{"formula": "Rb₂SiSb₂", "sg": "No. 72", "xc": "HSE", "computed Eg^dir [eV]": 1.40, "computed SOC-corrected band gap [eV]": 1.18}
{"formula": "Zn16Ge8Si7BN32", "sg": "P1", "xc": "r²SCANh", "E_f [eV/atom]": -0.6}
{"formula": "VZn₂Al", "sg": "No. 123", "case": "(111) slab", "xc": "r²SCAN", "electron work function [eV]": 4.7}
{"formula": "CrPd₅As", "sg": "No. 123", "xc": "r²SCAN", "shear modulus μ [GPa]": 59, "elastic modulus [GPa]": 157}
{"formula": "HfZrTi₂As₂", "sg": "No. 107", "xc": "r²SCAN", "bulk modulus K [GPa]": 148}
{"formula": "CaCoOSe", "sg": "P63mc", "xc": "r²SCAN+rVV10", "E_f [eV/atom]": -1.8}
{"formula": "AuOCl", "sg": "No. 148", "case": "Hᵢ center", "xc": "the study of a defect (r²SCAN+rVV10, against HSE06's band edges)", "defect formation energy for a midgap Fermi level, minimized over the allowed atomic chemical potentials [eV]": 0.39}
{"formula": "Cd₅Se₄S", "sg": "No. 44", "xc": "r²SCAN+rVV10", "bulk modulus K [GPa]": 56}
{"formula": "Ce2Zr2O7", "sg": "Fd-3m", "xc": "r²SCAN", "E_f [eV/atom]": -3.8}
{"formula": "AuCu3-type ScIn3", "sg": "Pm-3m", "case": "(111) surface", "xc": "r²SCAN", "electron work function [eV]": 4.1}
{"formula": "In2Te", "sg": "P-3m1", "case": "interstitial N", "xc": "r²SCAN", "interstitial nitrogen binding energy [eV]": -0.88, "relaxation volume of one N interstitial [Å^3]": 12.5, "M_tot(host cell + one N atom) − M_tot(host cell) [μ_B]": 0.00}
{"formula": "Pt₂HgPo₃", "sg": "No. 164", "xc": "r²SCAN", "shear modulus μ [GPa]": 16, "elastic modulus [GPa]": 44}
{"formula": "Cu₂SnSeS₂", "sg": "No. 36", "xc": "HSE", "computed Eg^dir [eV]": 0.61}
{"formula": "Sr₃Au₄Ge₄", "sg": "No. 71", "xc": "linear response in r²SCAN", "electron-phonon coupling constant λ (r2SCAN)": 0.66}
{"formula": "Nb5GaSb2", "sg": "I4/mcm", "case": "(110) surface, slab: large", "xc": "r²SCAN", "r²SCAN adsorption energy of F [eV]": -2.314}
{"formula": "β-SrSi₂", "lab value": "SrSi2 (SrSi2 type, P4332): bulk modulus = 50.3 GPa", "xc": "r²SCAN", "bulk modulus K [GPa]": 58}
{"formula": "VFe2Be", "sg": "Fm-3m", "case": "(111) surface", "xc": "r²SCAN", "γ_surf [J/m^2]": 2.4}
{"formula": "AgInSe₂", "sg": "No. 166", "case": "(101̄1) slab", "xc": "r²SCAN", "γ_surf [J/m^2]": 0.2}
{"formula": "TcFe₅Ga₄", "sg": "No. 47", "xc": "r²SCAN", "atomic volume [Å³/atom]": 13}
{"formula": "CaBi3O6", "sg": "C2/c", "case": "(100) surface", "xc": "band alignment in G0W0 (on r²SCAN's bands)", "G₀W₀ ionization energy (IE) of the lowest-energy facet [eV]": 4.75, "G0W0 electron affinity [eV]": 2.53}
{"formula": "YFe2Si2", "sg": "I4/mmm", "xc": "r²SCAN", "bulk modulus K [GPa]": 129}
{"formula": "4H-SnS₂", "xc": "r²SCAN+rVV10", "energy to create one sulfur vacancy on a crystal facet [eV]": 1.76}
{"formula": "LaNb₇O₁₉", "sg": "No. 150", "xc": "r²SCAN", "density [g/cc]": 5.33, "energy relative to the most stable decomposition products [meV per atom]": -2, "atomisation energy per atom [eV/atom]": 6.82}
{"formula": "Sc5ZrN4", "sg": "C2/m", "case": "(100) surface", "xc": "r²SCAN", "γ_surf [J/m^2]": 1.2}